We ran LDA on neutral interstitial lithium in KFrCl2 (R-3m) (28-site supercell) (remark: doubtful: the moment doesn't fit the electron count, so bands are partly filled on this k-mesh) and found that its M_tot per cell is 0.680 Bohr magnetons and its highest spin magnetic moment among all atomic sites is 0.031 Bohr magnetons.